Computed values

## V at the Σ9 (114)[1-10] symmetric tilt grain boundary in bcc Mo, one solute atom per 0.84 nm²
r2SCAN results
remark: only its sign was checked against measurements
free-surface minus interface segregation energy per solute atom (Rice-Wang, negative = embrittling), with the solute at its as-cleaved surface site: 0.19 eV
work of separation with solute minus that without, per area (solute not moved to another surface site after cleavage): 0.04 J m-2